Calculated properties

| crystal | space group | case | functional | remark | surface energy [J/m2] |
|---|---|---|---|---|---|
| cubic NbFeIrAl (110) | F-43m | film thickness 6.4 Å | optPBE-vdW | doubtful: it includes the strain energy of another functional's geometry | 2.1 |
| TiFeCoSn | F-43m | (110) surface, 8.5 Å film | MACE-MPA-0 (machine-learned potential) | - | 1.8 |
| cubic V4CuTe8 (001) | F-43m | film thickness 16.1 Å | MS-PBEl | doubtful: it includes the strain energy of another functional's geometry | 0.3 |
| orthorhombic UPO4Cl (001) | Cmcm | film thickness 7.0 Å | PBEsol+SOC | doubtful: differences from other cells or methods may come from unequal k-meshes, smearings or other settings | 0.5 |
| tetragonal TiFe2Co5 (100) | I4/mmm | film thickness 3.9 Å | r2SCAN | doubtful | 2.4 |
| rhombohedral ZnInAsSe (11-20) | R3m | film thickness 4.2 Å | r2SCAN+SOC | doubtful: it includes the strain energy of another functional's geometry | 0.4 |
| tetragonal Fr2MoOCl5 (100) | I4mm | film thickness 7.3 Å | HSE06 | - | 0.1 |
| cubic Sc2RuIr (110) | Fm-3m | film thickness 4.5 Å | PET-MAD-S 1.6 (machine-learned potential) | - | 2.1 |